crystal  symmetry  case  functional  calculated band gap [eV]
CaNi₃Al₂  No. 191  pressure: 4 GPa  DFT (r2SCAN)  0.00
ScI₃  No. 148  -3% (0001) biaxial strain  HSE06+D3  2.90